crystal, symmetry, system, theory, remark, result
BiSbTe3, #8, -, r²SCAN+D3(BJ), -, energy of formation -0.14 eV/atom
CaCuP, #194, "(11-20) slab, 4.0 Å thick layer", DFT-PBEsol, -, ionization energy 3.84 eV
WRuN, #129, "(100) slab, 5.7 Å thick layer", vdW-DF-C09, "doubtful: the cells may differ in a second way, such as a distortion that only some of them made, so their differences needn't come from the stated change", work function 4.91 eV
Ge3C, #156, "neutral vacant C site (Vac_C), supercell of 36 atoms", DFT-PBEsol, -, density of states within about 0.4 eV of the Fermi level 0.197 states/eV per atom